First-principles data

According to r²SCAN, CrSbS in P213 has a phonon cutoff frequency of 312 cm-1, a maximum longitudinal phonon frequency at the Gamma point of 312 cm-1, an average phonon frequency of 199 cm-1, a Debye temperature Θ$_D$ based on the mean phonon frequency ⟨ω⟩ of 381 K, a widest phononic band gap of 43 cm-1 and a phonon zero-point energy E$_{ZP}$ of 37.0 meV atom⁻¹. According to r²SCAN+rVV10, KGdS2 in R-3m has a phonon cutoff frequency of 290 cm-1, a maximum longitudinal phonon frequency at the Gamma point of 290 cm-1, an average phonon frequency of 169 cm-1, a Debye temperature Θ$_D$ based on the mean phonon frequency ⟨ω⟩ of 323 K, a widest phononic band gap of 0 cm-1 and a phonon zero-point energy E$_{ZP}$ of 31.3 meV atom⁻¹. At the r²SCAN level, orthorhombic LaPtO$_3$ in Pbcm (remark: may be too low, without LO-TO splitting) shows a phonon cutoff frequency of 674 cm-1. At the r²SCAN level, tetragonal RbTlMgF$_4$ in I4mm shows a phonon cutoff frequency of 517 cm-1, a maximum longitudinal phonon frequency at the Gamma point of 517 cm-1, an average phonon frequency of 207 cm-1, a Debye temperature Θ$_D$ based on the mean phonon frequency ⟨ω⟩ of 396 K, a widest phononic band gap of 0 cm-1 and a phonon zero-point energy E$_{ZP}$ of 38.4 meV atom⁻¹.